Calculations on the gas-phase reaction CoCp2 + Si(NH2)4 → Co(NH2)Cp + Si(NH2)3(cyclo[CHCHCHCHCH]) (second reactant: a molecular model of an amino group; surface modeled: silicon nitride) with ωB97X-D3(BJ) yield a Co-C distance (reacting bond in the first reactant) of 2.08 Å, a Co-C Mayer bond order (reacting bond in the first reactant) of 2.18, a Hirshfeld charge on the Co in the first reactant of 0.12 e, a Si-N distance (reacting bond in the second reactant) of 1.72 Å, a Si-N Mayer bond order (reacting bond in the second reactant) of 1.18 and a Hirshfeld charge on the Si in the second reactant of 0.46 e.

With ωB97X-D3(BJ), we obtain for the product complex of the gas-phase reaction CoCp2 + SiCl(OSiH3)3 → CoCpCl + Si(OSiH3)3(cyclo[CHCHCHCHCH]) (doublet; second reactant: a molecular model of a chloride; surface modeled: silica) a Co-C distance (bond that the reaction breaks) of 2.15 Å, a Co-C Mayer bond order (bond that the reaction breaks) of 0.92, a Si-Cl distance (bond that the reaction breaks) of 3.26 Å, a Si-Cl Mayer bond order (bond that the reaction breaks) of 0.09, a Co-Cl distance (bond that the reaction forms) of 2.18 Å and a Co-Cl Mayer bond order (bond that the reaction forms) of 0.79.

With ωB97X-D3(BJ), we obtain for an intermediate of the gas-phase ligand exchange Co(EtCp)2 + AlH3 → CoH(EtCp) + AlH2(EtCp) (doublet, with both the old and the new bonds) a Co-C distance (bond that the reaction breaks) of 2.13 Å, a Co-C Mayer bond order (bond that the reaction breaks) of 0.92, a Al-H distance (bond that the reaction breaks) of 1.72 Å, a Al-H Mayer bond order (bond that the reaction breaks) of 0.47, a Co-H distance (bond that the reaction forms) of 1.54 Å and a Co-H Mayer bond order (bond that the reaction forms) of 0.52.